Calculated properties

formula & case & theory & remark & core-level Si 2p3/2 binding-energy shift (relative to Si bonded to H and 3 C in gaseous SiHMe3) [eV] & initial-state part of the Si 2p3/2 shift (relative to Si bonded to H and 3 C in gaseous SiHMe3) [eV] & final-state (screening) part of the Si 2p3/2 shift (relative to Si bonded to H and 3 C in gaseous SiHMe3) [eV] \\
\hline
clean Cu$_{2}$O(111) surface & Si atom (in C3H9Si; bonded to 3 C, and to O of the surface) of reacted SiHMe3 (split into C3H9Si (on O) and OH (with O from the slab, with no bond to the surface)), at a coverage of 0.81/nm² & r2SCAN ΔSCF on r2SCAN+rVV10 geometries & not checked against measurements; another termination may be more stable; the surface is metastable, as it has a lower form; includes a rearrangement of the slab; other products may be lower & 0.53 & 1.75 & -1.22 \\